DFT results

With r²SCAN+rVV10, we obtain for ZnIn2SnP4 [I-4] a K0 of 73 GPa.
Calculations on NdMgBi2 [P4/nmm] (no spin) with r²SCAN+rVV10 (remark: 4f levels left out) yield a calculated bandgap energy of 0.0 eV.
Calculations on a (150)-oriented surface of Zr2CuSi4 (zirconium copper silicide) [Cmcm, No. 63] with r²SCAN+rVV10 yield a work function φ of 4.6 eV.
With r²SCAN, we obtain for CN2Zn [I-42d, No. 122] a density ρ of 3.35 g cm⁻³, an energy relative to competing phases of -131 meV per atom and an atomization energy per atom of 4.81 eV/atom.
Calculations on BaCu3Se3 (barium copper selenide) [Pm-3n, No. 223] with r²SCAN yield a magnetic moment of 0.0 Bohr magnetons per atom.
With Boltzmann equation in the hybrid HSE06, with Zn's mass set to 24.3, we obtain for Mg2ZnS3 (magnesium zinc sulfide) [Cmc2_1, No. 36] (temperature: 300, grain: 20, mass of: Zn, mass: 24.3) a direction-averaged lattice thermal conductivity κ_lat at 300 K from the HSE06 phonon BTE with one element's atomic mass altered of 28.16 W/m-K, a maximum directional κ_lat at T = 300 K from the phonon BTE with HSE06 force constants and an artificial mass for one element of 28.84 W/m-K, a phonon thermal conductivity κph in the lowest-κ direction at 300 K, from the Boltzmann equation with the HSE06 hybrid functional and a modified mass for one element of 26.83 W/m-K, a κph along the most conductive direction divided by κph along the least conductive at 300 K (Peierls–Boltzmann equation, HSE06, one element's mass artificially changed) of 1.07, a directionally averaged lattice thermal conductivity of the isotopically pure crystal at 300 K from the Boltzmann transport equation using HSE06, with an altered atomic mass for one element of 29.47 W/m-K and a mean frequency-normalised phonon broadening at 300 K from HSE06 Boltzmann transport with one element's atomic mass artificially changed of 0.69 %.
Calculations on a (10-14)-oriented surface of Nb-Mo compound NbMo6 [R-3m, No. 166] with r²SCAN yield a work function φ of 4.1 eV.
With r²SCAN, we obtain for Ta8B11 (tantalum boride) [Imm2, No. 44] an atomic volume of 10 Å^3/atom.